Compound	System	Functional	Remark	Electron collisional ionisation rate coefficient in a Maxwellian plasma with kT_e = 2 eV [m³/s]	Electron collisional ionisation rate coefficient in a Maxwellian plasma with kT_e = 3 eV [m³/s]	Electron collisional ionisation rate coefficient in a Maxwellian plasma with kT_e = 5 eV [m³/s]	Electron collisional ionisation rate coefficient in a Maxwellian plasma with kT_e = 10 eV [m³/s]
gaseous Zr(OMe)2	name: dimethoxozirconium	binary-encounter-Bethe (BEB) theory on Hartree-Fock orbitals with an ωB97M-V threshold	not checked against measurements; Hartree-Fock's electronic state may differ from DFT's; a ground state's spin is unsure; spin-contaminated	2.5e-15	9.7e-15	3.5e-14	1.2e-13
gaseous LaCl2(NEtMe)	name: dichloro(ethylmethylamido)lanthanum	binary-encounter-Bethe (BEB) theory on Hartree-Fock orbitals with an ωB97M-V threshold	not checked against measurements; Hartree-Fock's electronic state may differ from DFT's	6.4e-16	4.9e-15	3e-14	1.5e-13